Crystal & Space group & Functional & Remark & Volume [Å³ per atom] \\
\hline
Sc2Zr3Zn2 & #160 & SevenNet-l3i5 (machine-learned potential) & - & 20.7 \\
YCuSTe & #14 & SevenNet-0+D3(BJ) (machine-learned potential) & - & 20.9 \\
TaMo3 & C2/m & DFT-PBEsol & doubtful: it relaxed to a cell whose proportions differ from the given one's by over 8% & 15.8 \\
ordered BaLaSb0.5As0.5 & #63 & DFT-HSE06 & - & 36.3 \\
Ni3AuIn8 & #72 & DFT-r2SCAN & - & 19.3 \\
Ni2Pd2Au3In2 & Cm & DFT-HSE06 & - & 15.9 \\
Hf3Rh4Pt & #123 & MACE-MPA-0 (machine-learned potential) & - & 16.5 \\
Ba3Rh & #63 & DFT-PBEsol & - & 40.1 \\
AlIn3PAsSb2 & Amm2 & PET-OMat-S (machine-learned potential) & - & 30.5 \\
ordered Mg0.5Zn0.5Se0.75Te0.25 & #8 & DFT-PBEsol & - & 25.7 \\
ordered CuIn0.5Al0.5S1.5Se0.5 & #1 & DFT-PBEsol & - & 20.2 \\
Rb2CdFCl3 & #71 & DFT-PBEsol & - & 27.0 \\
Ca2Ni3O8 & #12 & r2SCAN+rVV10 & - & 10.9 \\
SrAg2Te2 & C2/c & PET-OMAD-S (machine-learned potential) & - & 30.0 \\
La2Y3Pd2 & #2 & DFT-r2SCAN & - & 28.5 \\
ordered Cd0.8Hg0.2Se0.2Te0.8 & #44 & DFT-HSE06 & - & 34.1 \\